{"compound": "Ag2Nb4O11", "space_group": "R-3c", "method": "r2SCAN meta-GGA", "average Ag Bader charge [e]": 0.75, "average Nb Bader charge [e]": 2.92, "average O Bader charge [e]": -1.20}
{"compound": "Cs2LiNiCl6", "space_group": "P-3m1", "method": "r²SCAN+U+rVV10", "Ni-3d N(E_F) per eV per Ni atom": 0.60, "Cl-3p N(E_F) per eV per Cl atom": 0.50}
{"compound": "As2SeS2", "space_group": "P21/c", "method": "r²SCAN+rVV10", "46 component of the elastic stiffness tensor in Voigt notation [GPa]": -6.2}
{"compound": "Sc2Ni3P4", "space_group": "P-4m2", "method": "r2SCAN meta-GGA", "average interband contribution to Im(ε) in the 800–2500 nm range": 29}
{"compound": "Ca3SeS2", "space_group": "P-3m1", "method": "r2SCAN meta-GGA", "m_e* (∥ ab) [m₀]": 0.42, "c-axis electron effective mass [m₀]": 0.43}
{"compound": "AlZnTm", "space_group": "P6₃/mmc", "method": "r2SCAN meta-GGA", "width of the hyperbolic region [eV]": 0.00, "average interband contribution to Im(ε) in the 800–2500 nm range": 20}
{"compound": "Au₁₇Ba₂", "space_group": "R3̄m", "method": "r2SCAN meta-GGA", "imaginary dielectric function ε_2 (interband only) at 3 eV": 8.9, "imaginary dielectric function ε_2 (interband only) at 5 eV": 5.2}
{"compound": "Mn₂NbTa₃", "space_group": "P4/mmm", "method": "r2SCAN meta-GGA", "reflectivity (450 nm) [%]": 56, "reflectivity (550 nm) [%]": 57, "reflectivity (633 nm) [%]": 57, "reflectivity (650 nm) [%]": 58}
{"compound": "ULiCl₅", "space_group": "C2/c", "method": "r²SCAN+U", "N_V (300 K) [per cm³]": 3.2e+20, "valence-band separation E_v1 − E_v2 within the VBM spin channel [eV]": 0.01, "energy spacing ΔE between the α- and β-spin valence-band tops [eV]": 1.30}
{"compound": "Au₃IrMg₄", "space_group": "P4/mmm", "method": "r2SCAN meta-GGA", "volume [A^3/atom]": 16.7}
{"compound": "Ag₂La₂GeSi", "space_group": "P3m1", "method": "r2SCAN meta-GGA", "11 component of the elastic stiffness tensor in Voigt notation [GPa]": 157, "12 component of the elastic stiffness tensor in Voigt notation [GPa]": 56.9, "13 component of the elastic stiffness tensor in Voigt notation [GPa]": 49.5, "33 component of the elastic stiffness tensor in Voigt notation [GPa]": 91.9, "44 component of the elastic stiffness tensor in Voigt notation [GPa]": 43.4, "14 component of the elastic stiffness tensor in Voigt notation [GPa]": 1.4}
{"compound": "Ta4Pd2N", "space_group": "Fd-3m", "method": "r2SCAN meta-GGA", "unscreened plasma frequency [eV]": 1.96, "Fermi-surface rms average of v_F [×10⁵ m/s]": 1.98, "ρλ [×10⁻¹⁶ Ω m²]": 27.8}
{"compound": "InRuLa₅", "space_group": "P4/mmm", "method": "r2SCAN meta-GGA", "small-sphere absorption in water over the 400–700 nm range [μm²/μm³]": 16, "small-sphere absorption in water over the 700–1350 nm range [μm²/μm³]": 4.7}
{"compound": "UAu₂K₂Se₄", "space_group": "C2/m", "method": "HSE06 hybrid DFT", "theoretical smallest direct gap [eV]": 1.21}
{"compound": "MgZr3Pd12", "space_group": "P4/mmm", "method": "r2SCAN meta-GGA", "shear modulus of elasticity [GPa]": 79.0, "Young's modulus (Y) [GPa]": 205, "Poisson coefficient": 0.30, "theoretical density [g cm⁻³]": 10.3, "bulk modulus −V(∂P/∂V) [GPa]": 171, "elastic anisotropy (universal index)": 0.33}
{"compound": "Cs4PtAs2", "space_group": "R-3m", "method": "r²SCAN+rVV10", "volume [A^3/atom]": 43.4}